Computed values

We ran LDA on W replacing Pd in cubic palladium diselenide (1 out of 8) and found that its density of states within about 0.4 eV of the Fermi level is 0.571 states/eV per atom. We ran r²SCAN on a Hf6GaP2(10-10) slab (#189) (d_slab = 18.5 Å) and found that its density of states within about 0.2 eV of the Fermi level is 0.586 states/eV per atom. When 2H-CuAlO2 (P63/mmc) is calculated with B1WC, the calculated widest gap near the Fermi level is 3.424 eV and the calculated gap between filled and empty levels is 3.424 eV. We ran HSE on AgInSn (#160) (remark: doubtful: it includes the strain energy of another functional's geometry) and found that its formation energy is 0.10 eV per atom. When S replacing O (next to 2 Bi and 1 In) in InBiO4 (#65) (1 out of 16) is calculated with B1WC (remark: doubtful: the k-points may have missed a band edge, or a crossing of bands), the calculated gap between filled and empty levels is 0.350 eV. We ran CAM-B3LYP on Cu6SnWSe8 (#216) and found that its calculated widest gap near the Fermi level is 3.714 eV and its calculated gap between filled and empty levels is 3.714 eV. We ran GGA-PBEsol on Ru3Pt2Ni (#156) and found that its elastic constant C33 is 486.9 GPa, its elastic constant C44 is 87.12 GPa, its Poisson's ratio (Hill average) is 0.333, its longitudinal speed of sound in a polycrystal is 5.416 km/s, its transverse speed of sound in a polycrystal is 2.712 km/s and its elastic Debye temperature is 380.1 K. When Pt replacing vanadium in wakefieldite (yttrium orthovanadate) (25% Pt-doped) is calculated with WC (remark: doubtful), the calculated widest gap near the Fermi level is 0.569 eV. When undoped YVO4 (I41/amd) is measured, the band gap is 3.5 eV.